Computed values

Task: estimate the MEAM (force field) result for Co3Pt in I4/mmm.
Answer: volume 12.5 Å^3/atom

Task: estimate the Stillinger-Weber (force field) result for Hg2Zn2S3Te in P3m1.
Answer: volume 24.2 Å^3/atom

Q: What does r2SCAN+rVV10 give for Pb4SnTe5 in I4/mmm?
A: The volume is 33.7 Å^3/atom.

Q: What does PET-OMAD-S (machine-learned potential) give for Cs4BeP2 in R-3m?
A: The volume is 38.5 Å^3/atom.